HfSiO4 (I41/amd), Al on Si's site next to Ti on Hf's site, charge -1, Cs symmetry | HSE06 at r²SCAN's lattice | ⟨d(Al–O)⟩ over 4 O neighbors of the defect Al 1.736 angstrom
wurtzite ZnO, Al–Sn complex (Al_Zn–Sn_Zn), charge +1, Cs symmetry | r2SCAN (remark: the structure may be metastable in r2SCAN) | ⟨d(Al–O)⟩ over 4 O neighbors of the defect Al 1.781 angstrom | net spin magnetic moment 0 Bohr magnetons
cubic Y2O3, Al–F complex (Al_Y–F_O), charge 0, C1 symmetry | r2SCAN | ⟨d(Al–O)⟩ over 4 O neighbors of the defect Al 1.849 angstrom | ⟨d(F–Y)⟩ over 2 Y neighbors of the defect F 2.269 angstrom | net spin magnetic moment 1 Bohr magnetons